When the isolated neutral Ni–Ba diatomic system (lowest electronic state found, relative to the separate atoms) is calculated with scalar-relativistic CCSD(T) (remark: not checked against measurements), the interatomic potential energy U(r) at r = 1.6 Å is 6.522 eV, the interatomic potential energy U(r) at r = 1.8 Å is 0.907 eV and the interatomic potential energy U(r) at r = 2 Å is -1.089 eV.

When an isolated pair of neutral Mn and In atoms (lowest electronic state found, relative to the separate atoms) is calculated with scalar-relativistic CCSD(T) (remark: not checked against measurements), the interatomic potential energy U(r) at r = 1.3 Å is 46.50 eV, the interatomic potential energy U(r) at r = 1.5 Å is 20.65 eV, the interatomic potential energy U(r) at r = 1.6 Å is 13.78 eV, the interatomic potential energy U(r) at r = 1.8 Å is 6.204 eV, the interatomic potential energy U(r) at r = 2 Å is 2.883 eV and the interatomic potential energy U(r) at r = 2.2 Å is 1.102 eV.

We ran scalar-relativistic PBE0 on an isolated pair of neutral Sn and W atoms (lowest electronic state found, relative to the separate atoms) (remark: not checked against measurements; lacks spin-orbit coupling, which matters here) and found that its interatomic potential energy U(r) at r = 1.8 Å is 8.334 eV, its interatomic potential energy U(r) at r = 2 Å is 2.095 eV, its interatomic potential energy U(r) at r = 2.2 Å is -0.523 eV and its interatomic potential energy U(r) at r = 2.4 Å is -1.776 eV.

We ran scalar-relativistic ωB97M-V on the isolated neutral V–Cu diatomic system (lowest electronic state found, relative to the separate atoms) (remark: not checked against measurements) and found that its interatomic potential energy U(r) at r = 0.5 Å is 1131.9 eV, its interatomic potential energy U(r) at r = 0.6 Å is 585.2 eV, its interatomic potential energy U(r) at r = 0.7 Å is 326.3 eV, its interatomic potential energy U(r) at r = 0.8 Å is 193.6 eV, its interatomic potential energy U(r) at r = 0.9 Å is 118.5 eV and its interatomic potential energy U(r) at r = 1 Å is 72.99 eV.

We ran scalar-relativistic Hartree-Fock on an isolated pair of neutral Tc and Cd atoms (lowest electronic state found, relative to the separate atoms) (remark: not checked against measurements) and found that its interatomic potential energy U(r) at r = 0.8 Å is 582.2 eV, its interatomic potential energy U(r) at r = 0.9 Å is 352.3 eV, its interatomic potential energy U(r) at r = 1 Å is 222.5 eV, its interatomic potential energy U(r) at r = 1.1 Å is 145.9 eV, its interatomic potential energy U(r) at r = 1.2 Å is 98.62 eV and its interatomic potential energy U(r) at r = 1.3 Å is 68.20 eV.

When the isolated neutral As–I diatomic system (lowest electronic state found, relative to the separate atoms) is calculated with scalar-relativistic r2SCAN (remark: not checked against measurements), the interatomic potential energy U(r) at r = 0.3 Å is 10342.0 eV, the interatomic potential energy U(r) at r = 0.35 Å is 7017.4 eV, the interatomic potential energy U(r) at r = 0.4 Å is 4927.6 eV, the interatomic potential energy U(r) at r = 0.45 Å is 3467.5 eV, the interatomic potential energy U(r) at r = 0.5 Å is 2511.0 eV and the interatomic potential energy U(r) at r = 0.6 Å is 1423.1 eV.

When an isolated pair of neutral He and Ne atoms (lowest electronic state found, relative to the separate atoms) is calculated with scalar-relativistic Hartree-Fock (remark: the same calculation in r2SCAN missed its lab check on noble gases' repulsion below 80 eV), the interatomic potential energy U(r) at r = 0.6 Å is 44.43 eV, the interatomic potential energy U(r) at r = 0.7 Å is 32.93 eV, the interatomic potential energy U(r) at r = 0.8 Å is 23.66 eV, the interatomic potential energy U(r) at r = 0.9 Å is 16.20 eV, the interatomic potential energy U(r) at r = 1 Å is 10.82 eV and the interatomic potential energy U(r) at r = 1.1 Å is 7.151 eV.

We ran scalar-relativistic Hartree-Fock on an isolated pair of neutral Ni and Au atoms (lowest electronic state found, relative to the separate atoms) (remark: not checked against measurements) and found that its interatomic potential energy U(r) at r = 0.8 Å is 448.7 eV, its interatomic potential energy U(r) at r = 0.9 Å is 271.9 eV, its interatomic potential energy U(r) at r = 1 Å is 170.7 eV, its interatomic potential energy U(r) at r = 1.1 Å is 109.3 eV, its interatomic potential energy U(r) at r = 1.2 Å is 71.62 eV and its interatomic potential energy U(r) at r = 1.3 Å is 47.54 eV.

We ran scalar-relativistic CCSD(T) on an isolated pair of neutral K and Ru atoms (lowest electronic state found, relative to the separate atoms) (remark: not checked against measurements; less sure, as one determinant describes the pair poorly) and found that its interatomic potential energy U(r) at r = 1.8 Å is 2.784 eV.

When the isolated neutral O–Pb diatomic system (lowest electronic state found, relative to the separate atoms) is calculated with scalar-relativistic r2SCAN (remark: not checked against measurements; lacks spin-orbit coupling, which matters here), the interatomic potential energy U(r) at r = 0.9 Å is 126.3 eV, the interatomic potential energy U(r) at r = 1 Å is 79.01 eV, the interatomic potential energy U(r) at r = 1.1 Å is 48.39 eV, the interatomic potential energy U(r) at r = 1.2 Å is 27.78 eV, the interatomic potential energy U(r) at r = 1.3 Å is 14.42 eV and the interatomic potential energy U(r) at r = 1.4 Å is 5.974 eV.

When a neutral Cr atom interacting with a second neutral Cr atom in vacuum (lowest electronic state found, relative to the separate atoms) is calculated with scalar-relativistic PBE0 (remark: not checked against measurements), the interatomic potential energy U(r) at r = 1.1 Å is 26.10 eV, the interatomic potential energy U(r) at r = 1.2 Å is 13.69 eV, the interatomic potential energy U(r) at r = 1.3 Å is 7.110 eV, the interatomic potential energy U(r) at r = 1.4 Å is 3.794 eV, the interatomic potential energy U(r) at r = 1.5 Å is 2.073 eV and the interatomic potential energy U(r) at r = 1.6 Å is 1.173 eV.

We ran scalar-relativistic MP2 on the isolated neutral P–Cd diatomic system (lowest electronic state found, relative to the separate atoms) (remark: not checked against measurements) and found that its interatomic potential energy U(r) at r = 2.2 Å is 0.585 eV, its interatomic potential energy U(r) at r = 2.4 Å is 0.240 eV and its interatomic potential energy U(r) at r = 2.6 Å is 0.115 eV.

When the isolated neutral Ar–Lu diatomic system (lowest electronic state found, relative to the separate atoms) is calculated with scalar-relativistic PBE0 (remark: not checked against measurements), the interatomic potential energy U(r) at r = 2.2 Å is 1.859 eV, the interatomic potential energy U(r) at r = 2.4 Å is 1.003 eV, the interatomic potential energy U(r) at r = 2.6 Å is 0.573 eV, the interatomic potential energy U(r) at r = 2.8 Å is 0.342 eV, the interatomic potential energy U(r) at r = 3 Å is 0.208 eV and the interatomic potential energy U(r) at r = 3.25 Å is 0.109 eV.

When the isolated neutral Li–Tc diatomic system (lowest electronic state found, relative to the separate atoms) is calculated with scalar-relativistic CCSD(T) (remark: not checked against measurements), the interatomic potential energy U(r) at r = 1.4 Å is 4.639 eV, the interatomic potential energy U(r) at r = 1.5 Å is 3.263 eV, the interatomic potential energy U(r) at r = 1.6 Å is 2.238 eV, the interatomic potential energy U(r) at r = 1.8 Å is 0.803 eV and the interatomic potential energy U(r) at r = 2 Å is -0.102 eV.

We ran scalar-relativistic CCSD(T) on the isolated neutral Ca–In diatomic system (lowest electronic state found, relative to the separate atoms) (remark: not checked against measurements) and found that its interatomic potential energy U(r) at r = 0.7 Å is 583.1 eV, its interatomic potential energy U(r) at r = 0.8 Å is 354.8 eV, its interatomic potential energy U(r) at r = 0.9 Å is 227.6 eV, its interatomic potential energy U(r) at r = 1 Å is 152.1 eV, its interatomic potential energy U(r) at r = 1.1 Å is 104.2 eV and its interatomic potential energy U(r) at r = 1.2 Å is 72.35 eV.

We ran scalar-relativistic r2SCAN on the isolated neutral Cl–Zn diatomic system (lowest electronic state found, relative to the separate atoms) (remark: not checked against measurements) and found that its interatomic potential energy U(r) at r = 1.1 Å is 44.90 eV, its interatomic potential energy U(r) at r = 1.2 Å is 28.40 eV, its interatomic potential energy U(r) at r = 1.3 Å is 17.31 eV, its interatomic potential energy U(r) at r = 1.4 Å is 9.897 eV, its interatomic potential energy U(r) at r = 1.5 Å is 5.026 eV and its interatomic potential energy U(r) at r = 1.6 Å is 1.886 eV.